| Compound | Functional | Remark | Result |
|---|---|---|---|
| NbSi2(10-10) contact on BeS(110) | r2SCAN+rVV10 with HSE06 band edges | this method failed a lab check: a barrier's change between two metals on one substrate | electron barrier 1.64 eV; hole barrier 2.44 eV |
| Fm-3m HoAs(100) on Pm-3m ScF3(110), fit 3 | r2SCAN+rVV10 | - | shortest distance across 2.19 Å; interface dipole -1.02 eV |
| InVO4(011) on ZnO(11-20) | r2SCAN+rVV10 | - | work of separation 1.05 J/m²; shortest distance across 1.99 Å; interface dipole 1.03 eV |
| CaO(100)/La2O2Se(0001) heterojunction | r2SCAN+rVV10 with HSE06 band edges | - | valence offset (film less substrate) -1.29 eV; conduction offset (film less substrate) 0.760 eV |
| ZnGa2O4(111) on SrCO3(001) | r2SCAN+rVV10 | - | work of separation 1.80 J/m²; shortest distance across 2.03 Å; interface dipole 1.71 eV |
| Fm-3m CaF2(110) on Pnma GdGaO3(001) | r2SCAN+rVV10 | - | work of separation 1.29 J/m²; shortest distance across 2.23 Å; interface dipole -1.55 eV |
| R-3m Sb(0001) on P-3m1 CaI2(0001) | r2SCAN+rVV10 | - | shortest distance across 4.20 Å; interface dipole 0.284 eV |
| MnO2(110)/AgCoO2(10-10) heterojunction | r2SCAN+rVV10 with HSE06 band edges | - | valence offset (film less substrate) 0.0551 eV; conduction offset (film less substrate) -0.965 eV |